{"formula": "an isolated pair of neutral Be and Pt atoms", "case": "lowest electronic state found, spin-unrestricted", "xc": "scalar-relativistic ωB97M-V", "remark": "unlike r2SCAN's", "net number of unpaired spins (0.2 Å apart)": 0.00, "net number of unpaired spins (0.25 Å apart)": 0.00}